Simulation summary

Li2Y2Ge3 (lithium yttrium germanide) in No. 63 by r2SCAN meta-GGA => intraband plasma frequency 2.24 eV, √⟨v_F²⟩ 4.19 ×10⁵ m/s, electrical resistivity times electron MFP 44.4 ×10⁻¹⁶ Ω m², ω_p,min 1.42 eV, maximum plasma energy ħω_p 2.62 eV, product of resistivity and electron mean free path along the most favourable axis 32.5 ×10⁻¹⁶ Ω m²
Ca-Au-Ga compound Ca2AuGa7 in No. 115 by r2SCAN meta-GGA => intraband plasma frequency 4.85 eV, √⟨v_F²⟩ 8.81 ×10⁵ m/s, electrical resistivity times electron MFP 19.5 ×10⁻¹⁶ Ω m², ω_p,min 2.45 eV, maximum plasma energy ħω_p 5.68 eV, product of resistivity and electron mean free path along the most favourable axis 14.6 ×10⁻¹⁶ Ω m²
Ca3Ni4Zn2 in C2/m by r2SCAN meta-GGA => intraband plasma frequency 3.96 eV, √⟨v_F²⟩ 4.89 ×10⁵ m/s, electrical resistivity times electron MFP 16.1 ×10⁻¹⁶ Ω m², ω_p,min 3.13 eV, maximum plasma energy ħω_p 5.04 eV, product of resistivity and electron mean free path along the most favourable axis 10.8 ×10⁻¹⁶ Ω m²
La-Ni-Ru compound La3Ni2Ru in No. 123 by r2SCAN meta-GGA => intraband plasma frequency 3.85 eV, √⟨v_F²⟩ 4.92 ×10⁵ m/s, electrical resistivity times electron MFP 17.2 ×10⁻¹⁶ Ω m², ω_p,min 3.65 eV, maximum plasma energy ħω_p 4.21 eV, product of resistivity and electron mean free path along the most favourable axis 16.1 ×10⁻¹⁶ Ω m²
La-Ni-Ga compound La2NiGa7 in No. 109 by r2SCAN meta-GGA => intraband plasma frequency 3.48 eV, √⟨v_F²⟩ 6.17 ×10⁵ m/s, electrical resistivity times electron MFP 27.1 ×10⁻¹⁶ Ω m², ω_p,min 3.36 eV, maximum plasma energy ħω_p 3.54 eV, product of resistivity and electron mean free path along the most favourable axis 26.5 ×10⁻¹⁶ Ω m²
ordered Hf0.5Zr1.5Bi in No. 65 by r2SCAN meta-GGA => intraband plasma frequency 3.10 eV, √⟨v_F²⟩ 3.56 ×10⁵ m/s, electrical resistivity times electron MFP 19.4 ×10⁻¹⁶ Ω m², ω_p,min 2.55 eV, maximum plasma energy ħω_p 3.36 eV, product of resistivity and electron mean free path along the most favourable axis 16.8 ×10⁻¹⁶ Ω m²
AgMg5S6 in C2/m by r2SCAN meta-GGA => intraband plasma frequency 1.64 eV, √⟨v_F²⟩ 2.25 ×10⁵ m/s, electrical resistivity times electron MFP 45.1 ×10⁻¹⁶ Ω m², ω_p,min 0.74 eV, maximum plasma energy ħω_p 2.32 eV, product of resistivity and electron mean free path along the most favourable axis 25.0 ×10⁻¹⁶ Ω m²
Ca4BiAsN in No. 107 by r2SCAN+rVV10 => intraband plasma frequency 2.45 eV, √⟨v_F²⟩ 3.76 ×10⁵ m/s, electrical resistivity times electron MFP 32.3 ×10⁻¹⁶ Ω m², ω_p,min 2.00 eV, maximum plasma energy ħω_p 2.65 eV, product of resistivity and electron mean free path along the most favourable axis 27.7 ×10⁻¹⁶ Ω m²
LaNiAsO in No. 129 by r2SCAN meta-GGA => intraband plasma frequency 3.82 eV, √⟨v_F²⟩ 5.11 ×10⁵ m/s, electrical resistivity times electron MFP 17.3 ×10⁻¹⁶ Ω m², ω_p,min 0.36 eV, maximum plasma energy ħω_p 4.68 eV, product of resistivity and electron mean free path along the most favourable axis 11.6 ×10⁻¹⁶ Ω m²
Zr2RhB6 in Pbam by r2SCAN meta-GGA => intraband plasma frequency 2.37 eV, √⟨v_F²⟩ 3.37 ×10⁵ m/s, electrical resistivity times electron MFP 32.5 ×10⁻¹⁶ Ω m², ω_p,min 2.07 eV, maximum plasma energy ħω_p 2.60 eV, product of resistivity and electron mean free path along the most favourable axis 27.0 ×10⁻¹⁶ Ω m²
Sr-Au-Sn compound Sr2Au5Sn3 in No. 72 by r2SCAN meta-GGA => intraband plasma frequency 3.42 eV, √⟨v_F²⟩ 5.55 ×10⁵ m/s, electrical resistivity times electron MFP 24.8 ×10⁻¹⁶ Ω m², ω_p,min 3.15 eV, maximum plasma energy ħω_p 3.77 eV, product of resistivity and electron mean free path along the most favourable axis 19.8 ×10⁻¹⁶ Ω m²
La-Sc-Cu compound LaScCu3 in No. 63 by r2SCAN meta-GGA => intraband plasma frequency 3.77 eV, √⟨v_F²⟩ 3.59 ×10⁵ m/s, electrical resistivity times electron MFP 13.5 ×10⁻¹⁶ Ω m², ω_p,min 3.05 eV, maximum plasma energy ħω_p 4.48 eV, product of resistivity and electron mean free path along the most favourable axis 9.89 ×10⁻¹⁶ Ω m²
cubic Laves phase ScIr2 by r2SCAN meta-GGA => intraband plasma frequency 2.79 eV, √⟨v_F²⟩ 2.72 ×10⁵ m/s, electrical resistivity times electron MFP 20.0 ×10⁻¹⁶ Ω m²
NbRuRhGa in I-4m2 by r2SCAN meta-GGA => intraband plasma frequency 4.47 eV, √⟨v_F²⟩ 6.19 ×10⁵ m/s, electrical resistivity times electron MFP 15.4 ×10⁻¹⁶ Ω m², ω_p,min 1.72 eV, maximum plasma energy ħω_p 7.36 eV, product of resistivity and electron mean free path along the most favourable axis 5.73 ×10⁻¹⁶ Ω m²
SrCu2BSe4 in No. 121 by r2SCAN meta-GGA => intraband plasma frequency 2.18 eV, √⟨v_F²⟩ 2.52 ×10⁵ m/s, electrical resistivity times electron MFP 29.4 ×10⁻¹⁶ Ω m², ω_p,min 2.05 eV, maximum plasma energy ħω_p 2.23 eV, product of resistivity and electron mean free path along the most favourable axis 27.7 ×10⁻¹⁶ Ω m²
Th2SbN2 in No. 139 by r2SCAN meta-GGA => intraband plasma frequency 3.88 eV, √⟨v_F²⟩ 8.60 ×10⁵ m/s, electrical resistivity times electron MFP 28.3 ×10⁻¹⁶ Ω m², ω_p,min 0.39 eV, maximum plasma energy ħω_p 4.74 eV, product of resistivity and electron mean free path along the most favourable axis 18.9 ×10⁻¹⁶ Ω m²
Zr-Rh compound ZrRh in No. 63 by r2SCAN meta-GGA => intraband plasma frequency 4.41 eV, √⟨v_F²⟩ 4.37 ×10⁵ m/s, electrical resistivity times electron MFP 11.7 ×10⁻¹⁶ Ω m², ω_p,min 3.41 eV, maximum plasma energy ħω_p 5.08 eV, product of resistivity and electron mean free path along the most favourable axis 8.99 ×10⁻¹⁶ Ω m²
BaPt2SnBi in P21/m by r2SCAN+rVV10 => intraband plasma frequency 4.27 eV, √⟨v_F²⟩ 6.28 ×10⁵ m/s, electrical resistivity times electron MFP 17.7 ×10⁻¹⁶ Ω m², ω_p,min 3.43 eV, maximum plasma energy ħω_p 4.70 eV, product of resistivity and electron mean free path along the most favourable axis 14.5 ×10⁻¹⁶ Ω m²
Zn2InGa2 in I4/mmm by r2SCAN meta-GGA => intraband plasma frequency 8.56 eV, √⟨v_F²⟩ 13.9 ×10⁵ m/s, electrical resistivity times electron MFP 9.68 ×10⁻¹⁶ Ω m², ω_p,min 6.06 eV, maximum plasma energy ħω_p 9.56 eV, product of resistivity and electron mean free path along the most favourable axis 7.91 ×10⁻¹⁶ Ω m²
V2PtC (vanadium platinum carbide) in No. 166 by r2SCAN meta-GGA => intraband plasma frequency 5.56 eV, √⟨v_F²⟩ 4.98 ×10⁵ m/s, electrical resistivity times electron MFP 8.37 ×10⁻¹⁶ Ω m², ω_p,min 3.28 eV, maximum plasma energy ħω_p 6.40 eV, product of resistivity and electron mean free path along the most favourable axis 6.33 ×10⁻¹⁶ Ω m²
Sc-Au-Zn compound ScAu2Zn2 in No. 11 by r2SCAN meta-GGA => intraband plasma frequency 4.45 eV, √⟨v_F²⟩ 6.48 ×10⁵ m/s, electrical resistivity times electron MFP 17.4 ×10⁻¹⁶ Ω m², ω_p,min 3.27 eV, maximum plasma energy ħω_p 5.14 eV, product of resistivity and electron mean free path along the most favourable axis 14.4 ×10⁻¹⁶ Ω m²
simple cubic Sn by r2SCAN meta-GGA => intraband plasma frequency 10.40 eV, √⟨v_F²⟩ 14.8 ×10⁵ m/s, electrical resistivity times electron MFP 7.02 ×10⁻¹⁶ Ω m²
Pd4AlSb in Pnma by r2SCAN meta-GGA => intraband plasma frequency 3.48 eV, √⟨v_F²⟩ 6.29 ×10⁵ m/s, electrical resistivity times electron MFP 26.6 ×10⁻¹⁶ Ω m², ω_p,min 3.29 eV, maximum plasma energy ħω_p 3.58 eV, product of resistivity and electron mean free path along the most favourable axis 24.9 ×10⁻¹⁶ Ω m²
MgNiSn2 in Cmcm by r2SCAN meta-GGA => intraband plasma frequency 4.99 eV, √⟨v_F²⟩ 7.09 ×10⁵ m/s, electrical resistivity times electron MFP 15.4 ×10⁻¹⁶ Ω m², ω_p,min 4.57 eV, maximum plasma energy ħω_p 5.24 eV, product of resistivity and electron mean free path along the most favourable axis 14.3 ×10⁻¹⁶ Ω m²